PBEsol+U gives Gd2GaAlO6 in R-3 a net magnetization of 1.40 μ_B/atom.
DFT (PBE) predicts that Ba2TiRuO6 in Amm2 (+1.5% biaxial strain in the (001) plane) (remark: doubtful) has a net magnetization of 0.07 μ_B/atom.
DFT (PBE) gives MoCo2 in Fd-3m a net magnetization of 0.59 μ_B/atom.
DFT (PBE) gives MnCoNi6 in P4/mmm (-0.8% biaxial strain in the (001) plane) a net magnetization of 1.09 μ_B/atom.
DFT (r2SCAN) gives Na2Mn3O7 in P-1 a net magnetization of 0.75 μ_B/atom.
SCAN predicts that Fe3GeS4O in P-6m2 has a net magnetization of 1.33 μ_B/atom.
DFT (r2SCAN) gives Co2As in P4/nmm a net magnetization of 0.42 μ_B/atom.
LDA (VWN) predicts that HfZrV2S8 in P2/m (spins ferromagnetic) has a net magnetization of 0.12 μ_B/atom.